Computed values

## monoclinic Pb₃ZrTi₂O₉ [Pm], neutral lead vacancy defect (8-fold site), 30-atom cell, from the pure elements
LAK results
remark: doubtful: it includes the strain energy of another functional's geometry
ΔEf: 4.41 eV

## tetragonal Y₂BiO₂ [I4/mmm], neutral yttrium vacancy defect, under -0.75% of biaxial strain in the (001) plane (on the ordered crystal's own axes), 25-atom cell, from the pure elements
r2SCAN+SOC results
remark: doubtful: it includes the strain energy of another functional's geometry
ΔEf: 7.55 eV

## hexagonal Pb₆SiO₈ [P6₃mc], neutral silicon on the lead site (site 1 of 2), 30-atom cell, from the pure elements
DFT-PBEsol results
ΔEf: -0.92 eV

## trigonal Ge₃Si₂C [P3m1], neutral germanium vacancy defect (next to 3 Ge and 1 Si), 24-atom cell, from the pure elements
PET-OMat-S (machine-learned potential) results
ΔEf: 1.37 eV

## body-centered cubic Nb, neutral carbon at an interstitial site, 32-atom cell, from the pure elements
DFT-PBEsol results
ΔEf: -0.94 eV

## tetragonal ZrTi₂N₃ [I4/mmm], neutral nitrogen vacancy defect (next to 5 Ti and 1 Zr), 30-atom cell, from the pure elements
DFT-r2SCAN results
ΔEf: 3.26 eV

## β-PtAl, neutral platinum vacancy defect, 32-atom cell, Pt-rich
DFT-PBEsol results
ΔEf: 1.31 eV

## cubic Mn₂Co₂₁B₆ [Fm3̄m], neutral cobalt vacancy defect (12-fold site), 29-atom cell, from the pure elements
DFT-PBE results
ΔEf: 0.94 eV

## W2Mo2S5Se3 [P3m1], neutral W-on-Mo antisite (site 1 of 2), 36-atom cell, from the pure elements
PET-OMat-S+D3(BJ) (machine-learned potential) results
ΔEf: 0.19 eV

## antifluorite Na₂S, neutral interstitial sulfur, 48-atom cell, S-rich
MS2 results
remark: doubtful: it includes the strain energy of another functional's geometry
ΔEf: 0.51 eV

## tetragonal ordered In₀.₅Al₀.₅P [P4̄m2], neutral indium on the aluminum site, 32-atom cell, from the pure elements
PET-OMat-S (machine-learned potential) results
ΔEf: 0.79 eV

## rhombohedral AgNO₃ [R3c], neutral nitrogen vacancy defect, 40-atom cell, from the pure elements
DFT-PBE results
ΔEf: 2.24 eV

## WSSe, neutral selenium vacancy defect in a sheet, 36-atom cell, from the pure elements
DFT-PBEsol results
ΔEf: 2.54 eV

## rhombohedral ordered InP₀.₂₅As₀.₇₅ [R3m], neutral arsenic vacancy defect (site 1 of 3), 32-atom cell, from the pure elements
DFT-PBEsol results
ΔEf: 2.33 eV

## Ti2CN [Pmm2], neutral C-on-N antisite, 32-atom cell, from the pure elements
MACE-MPA-0 (machine-learned potential) results
ΔEf: 2.36 eV

## GeSiO4 [P2/c], neutral Ge vacancy, 24-atom cell, from the pure elements
PBE+D3 results
remark: doubtful: it includes the strain energy of another functional's geometry
ΔEf: 9.52 eV

## Mg4Se3Te [P3m1], neutral Se vacancy (site 2 of 3), 32-atom cell, from the pure elements
PET-OMAD-S (machine-learned potential) results
ΔEf: 3.88 eV

## cubic TaB [Fm3̄m], neutral tantalum vacancy defect, 32-atom cell, Ta-rich
SevenNet-0 (machine-learned potential) results
ΔEf: 6.40 eV

## galena (PbS) [Fm-3m], neutral S interstitial, 32-atom cell, Pb-rich
DFT-PBEsol results
ΔEf: 2.99 eV

## Co2ZrSi2 [Fmmm], neutral Zr vacancy, under -1% of biaxial strain in the (110) plane (on the ordered crystal's own axes), 25-atom cell, from the pure elements
DFT-PBE results
ΔEf: 4.17 eV

## monoclinic SnGeSb₂Te₅ [Cm], neutral antimony vacancy defect (site 1 of 2), 36-atom cell, from the pure elements
vdW-DF-cx results
remark: doubtful: it includes the strain energy of another functional's geometry
ΔEf: 1.30 eV

## SiGe [Imm2], neutral H interstitial, 32-atom cell, Ge-rich
DFT (LDA) results
remark: doubtful: it includes the strain energy of another functional's geometry
ΔEf: 0.84 eV

## SnSi4C5 [P3m1], neutral Sn-on-C antisite (site 5 of 5), 30-atom cell, from the pure elements
PW91 results
remark: doubtful: it includes the strain energy of another functional's geometry
ΔEf: 6.58 eV

## rhombohedral ordered RuGe₀.₂₅Si₀.₇₅ [R3], neutral ruthenium vacancy defect (next to 2 Ge, 6 Ru and 5 Si), 32-atom cell, from the pure elements
DFT-PBEsol results
ΔEf: 1.35 eV